Calculated properties

* MoP2O7 (P2_1/c, #14): r2SCAN+U electron effective mass m* 11.00 m0
* W3Pt11 (Amm2): r2SCAN meta-GGA interband part of Im ε(ω) at a photon energy of 3 eV 27, interband part of Im ε(ω) at a photon energy of 5 eV 8.8